Simulation summary

formula & space group & system & theory & remark & defect formation energy of the +3 charge state for E$_{F}$ at the valence band edge [eV] \\
\hline
MgZn$_{3}$Se$_{4}$ & P$\bar{4}$3m & interstitial Pt atom, an ordered alloy, in the growth that favours it most, with chemical potentials relative to the elements of -0.18 eV for Pt & r2SCAN with HSE06 band edges & a lower state may be missing; the defect may not keep this charge in a larger cell; an unsure finite-size correction; not checked against measurements & 1.49 \\